Simulation summary

Formula & Symmetry & Theory & Remark & Net magnetic moment [μB/atom] \\
\hline
Mg$_{2}$Y$_{2}$La & Cmcm & r2SCAN meta-GGA & the magnetic order is undecided & 0.12 \\
Ga$_{9}$Ni$_{2}$Tb$_{3}$ & Immm & r2SCAN meta-GGA & 4f moments left out & 0.00 \\
PdLi$_{2}$Ge & F$\bar{4}$3m & DFT (PBEsol) & - & 0.00 \\
MgBe2Te3 & Imm2 & DFT (PBEsol) & - & 0.00 \\
Mg3AsN & Pnma & r2SCAN meta-GGA & - & 0.00 \\
CoFe$_{4}$Si & P4/mmm & r2SCAN meta-GGA & - & 0.00 \\
cubic Pb2ScTaO6 & Fm-3m & HSE06 hybrid DFT & - & 0.00 \\
TaAlCaO$_{5}$ & C2/c & r²SCAN+rVV10 & - & 0.00 \\
Ba$_{2}$SiO$_{4}$ & I4/mmm & r²SCAN0 & - & 0.00 \\
Sc$_{3}$Th$_{5}$ & P4/mmm & r2SCAN meta-GGA & - & 0.00 \\
GaScZnO$_{4}$ & P4$_{1}$22 & r2SCAN meta-GGA & - & 0.00 \\
PrLiTe & P4/nmm & r2SCAN meta-GGA & 4f moments left out & 0.00 \\